Calculated properties

Crystal	Case	Method	Remark	Shift in adsorption energy vs. the clean surface (positive if weaker) [eV]
TaCl5 adsorbed on Al-terminated Al3Ta(110) precovered with 5.0 C2H5 per nm²	1.4 nm² cell	r²SCAN+rVV10//rev-vdW-DF2	the same calculation in rev-vdW-DF2 missed its lab check on clean surfaces; it binds differently on the clean surface	2.11